Computed values

Q: What does SevenNet-0 (machine-learned potential) give for the (100) surface of Pt5Ag4 (I4/mmm) (8.5 Å film)?
A: The surface energy is 1.6 J/m².

Q: What does DFT (r2SCAN) give for zirconium incorporated on the titanium sublattice (Zr_Ti) (8-fold site) in Ti₅Rh₃ (P6₃/mcm) (1 in 20)?
A: The density of states N(E) averaged over approximately EF ± 0.4 eV is 1.068 states/eV per atom.

Task: estimate the DFT-PBEsol result for the (100) facet of Ga₂Al₅N₇ (C2/m) (9.1 Å film) (remark: doubtful: the cells may differ in a second way, such as a distortion that only some of them made, so their differences needn't come from the stated change).
Answer: calculated bandgap energy 2.0 eV

Task: estimate the DFT-PBEsol result for aluminum incorporated on the chromium sublattice (Al_Cr) in CrIr₃ (Pm3̄m) (1 in 8).
Answer: density of states N(E) averaged over approximately EF ± 0.4 eV 0.753 states/eV per atom, spin polarization around the Fermi energy 29.17 %, net spin magnetic moment per cell 6.678 Bohr magnetons and largest local spin magnetic moment μ_spin 1.659 Bohr magnetons

Q: What does vdW-DF2 give for a neutral arsenic-on-antimony antisite defect (As_Sb) (next to 4 In) in In₅Al₂As₄Sb₃ (Cm) (28-atom cell, from the pure elements) (remark: doubtful: it includes the strain energy of another functional's geometry)?
A: The formation enthalpy is -0.7 eV.

Task: estimate the DFT (r2SCAN) result for the (010) facet of ordered Ga₀.₆Al₀.₄P₀.₄Sb₀.₆ (Cm) (8.3 Å film).
Answer: electron affinity χ 4.0 eV

Q: What does PET-OMat-S (machine-learned potential) give for Zr5S4 (I4/m)?
A: The elastic constant C44 is 58.46 GPa, the highest phonon frequency at q = 0 for the cell used in the calculation is 311.5 cm⁻¹, the Poisson's ratio from the Hill-averaged bulk and shear moduli is 0.273, the speed of sound (longitudinal, polycrystalline) is 5.418 km s⁻¹, the transverse wave speed cT in a polycrystalline solid is 3.027 km s⁻¹ and the elastic-constant Debye temperature TD is 367.2 K.

Task: estimate the HISS result for a (10-10) film of Rb2AgRhCl6 (about 12 Å thick (on the ordered crystal's own axes), with Na for the outermost Rb).
Answer: electron affinity χ 3.6 eV

Task: estimate the DFT (r2SCAN) result for Mn2CoNi3Au2N (Fmm2) (remark: doubtful: it includes the strain energy of another functional's geometry).
Answer: energy of mixing ΔE_mix (reference states: Mn₂Ni₄Au₂N and Mn₂Co₄Au₂N, both in space group I4/mmm) 10.06 meV atom⁻¹

Task: estimate the DFT (r2SCAN) result for lead incorporated on the bismuth sublattice (Pb_Bi) in Cs₂InBiI₆ (R3̄) (1 in 4).
Answer: lattice parameter a 8.883 Å, lattice constant c 21.47 Å, average distance from the dopant site to its 6 nearest neighbors 3.149 Å and atomic volume change ΔΩ/Ω0 -1.866 %

Q: What does SOGGA give for Rh3Pt7 (C2/m)?
A: The density of states N(E) averaged over approximately EF ± 0.2 eV is 1.814 states/eV per atom.

Task: estimate the HLE16 result for the (010) surface of K2BeO2 (P21/c) (8.6 Å film).
Answer: electron affinity χ 1.6 eV

Q: What does OFR2 give for the neutral oxygen self-interstitial (Oᵢ) in LaSc₂O₄ (Fd3̄m) (56-atom cell, from the pure elements) (remark: doubtful: it includes the strain energy of another functional's geometry)?
A: The formation enthalpy is -6.1 eV.

Q: What does DFT (LDA) give for a neutral vacancy on the nickel sublattice (V_Ni) (site 1 of 3) in CoNi₃Ge₄ (Pm) (32-atom cell, from the pure elements) (remark: doubtful: it includes the strain energy of another functional's geometry)?
A: The formation enthalpy is 1.4 eV.

Task: estimate the hybrid DFT (HSE06) result for perovskite GdVO₃ (remark: not the ground state).
Answer: magnetic moment 1.8 μB/atom

Task: estimate the r²SCAN+D3(BJ)-ATM result for gallium incorporated on the indium sublattice (Ga_In) in indium niobate (InNbO₄) (P2/c) (1 in 4).
Answer: substitution energy -0.1 eV

Q: What does DFT-PBEsol give for ruthenium incorporated on the nickel sublattice (Ru_Ni) in barium nickelate (BaNiO₃) (P6₃mc) (1 in 6)?
A: The net spin magnetic moment per cell is 2 Bohr magnetons and the largest local spin magnetic moment μ_spin is 1.128 Bohr magnetons.

Task: estimate the DFT-PBEsol result for ordered Sn₀.₅SiGe₁.₅C (Pmm2).
Answer: volume per atom 16 Å³ per atom

Q: What does DFT (r2SCAN) give for neutral interstitial boron (Bᵢ) in La₂Pd₆Zn (P3̄m1) (27-atom cell)?
A: The density of states N(E) averaged over approximately EF ± 0.4 eV is 0.303 states/eV per atom.

Task: estimate the r²SCAN+rVV10 result for the (110) facet of RuWO₅ (Pmma) (4.0 Å film).
Answer: density of states N(E) averaged over approximately EF ± 0.2 eV 0.336 states/eV per atom

Task: estimate the DFT-PBEsol result for niobium incorporated on the germanium sublattice (Nb_Ge) in A15 Mo₃Ge (1 in 8).
Answer: density of states N(E) averaged over approximately EF ± 0.4 eV 0.564 states/eV per atom

Task: estimate the DFT (LDA) result for the (001) facet of CrB-type yttrium monosilicide (Cmcm) (5.7 Å film).
Answer: density of states N(E) averaged over approximately EF ± 0.2 eV 1.171 states/eV per atom

Task: estimate the rev-vdW-DF2 result for the (101) facet of Ti₄IrRh (P4/mmm) (11.6 Å film).
Answer: electron work function 3.4 eV

Q: What does PET-OMAD-S+D3(BJ) (machine-learned potential) give for Ga2TeSe4 (C2/m)?
A: The volume per atom is 24 Å³ per atom.

Task: estimate the DFT (r2SCAN) result for the (010) surface of BeCuGaSe3 (Cm) (3.8 Å film).
Answer: IP 5.4 eV

Task: estimate the hybrid DFT (HSE06) result for a neutral scandium-on-tin antisite defect (Sc_Sn) (5-fold site) in Ba₂ScPd₄Sn₃ (P4̄m2) (30-atom cell, from the pure elements) (remark: doubtful: it includes the strain energy of another functional's geometry).
Answer: formation enthalpy 0.5 eV

Q: What does DFT (r2SCAN) give for Al₂CS (I4̄2d)?
A: The heat of formation is -0.8 eV/atom.

Task: estimate the DFT (r2SCAN) result for the (110) facet of NiAu₂Zn (P4mm) (4.0 Å film).
Answer: mean nearest-neighbour (NN) spacing 2.488 Å, film thickness (nucleus to nucleus) 2.476 Å and smallest interatomic separation 2.392 Å

Task: estimate the HSE12s result for the (101̄0) facet of ScPt₃Al₂ (P6₃/mmc) (11.1 Å film).
Answer: density of states N(E) averaged over approximately EF ± 0.2 eV 0.451 states/eV per atom

Task: estimate the HSE06+D3(BJ) result for a neutral S vacancy (site 6 of 7) in W3VS7Se (P3m1) (36-atom cell).
Answer: density of states N(E) averaged over approximately EF ± 0.4 eV 0.058 states/eV per atom, spin polarization around the Fermi energy 15.83 %, net spin magnetic moment per cell 3.113 Bohr magnetons and largest local spin magnetic moment μ_spin 1.124 Bohr magnetons

Task: estimate the hybrid DFT (HSE06) result for the (110) facet of ZrAu₂Ga (Fm3̄m) (7.0 Å film) (remark: doubtful).
Answer: density of states N(E) averaged over approximately EF ± 0.2 eV 0.468 states/eV per atom

Task: estimate the MS-PBEl result for the (100) facet of anti-Ruddlesden-Popper Na₄OI₂ (4.6 Å film).
Answer: electron affinity χ 1.7 eV